compound & system & method & remark & result \\
\hline
SiF$_{3}$_ad on the Si termination of tetragonal MoSi$_{2}$(112) already bearing F adatoms at an areal density of 14.5 nm⁻² & 1.24 nm² of surface per periodic cell & rev-vdW-DF2 & the surface itself rearranges; the layer rearranges into a higher form than its reference, and a lower one may exist; an adsorbed state may be short-lived; the layer has a lower arrangement that the search missed; may include a further rebuilding of the surface & net atoms-in-molecules (AIM) charge of the adsorbate 0.04 e; ΔΦ (after minus before adsorption) 0.13 eV; maximum harmonic vibrational wavenumber of the adsorbate 940 cm⁻¹ \\
BuPO3H2 adsorbed on amorphous Al2O3 with 7.2 OH per nm² & coverage 0.45 per nm², intact & r2SCAN+rVV10 & one small patch, and a learned potential made the glass; the surface is metastable, as it has a lower form & net QTAIM charge of the adsorbate -0.10 e; change in vacuum level on adsorption -0.27 eV \\
CH$_{2}$CHC_ads on rhodium (211) & - & rev-vdW-DF2 & - & net atoms-in-molecules (AIM) charge of the adsorbate -0.38 e; work function change upon adsorption at one adsorbate per 1.07 nm² -0.34 eV; maximum harmonic vibrational wavenumber of the adsorbate 3087 cm⁻¹ \\
CH$_{3}$C(C)(CH$_{3}$)NH$_{2}$_ads on iridium (111) & - & rev-vdW-DF2 & - & net atoms-in-molecules (AIM) charge of the adsorbate -0.08 e; work function change upon adsorption at one adsorbate per 1.03 nm² -1.42 eV; maximum harmonic vibrational wavenumber of the adsorbate 3417 cm⁻¹ \\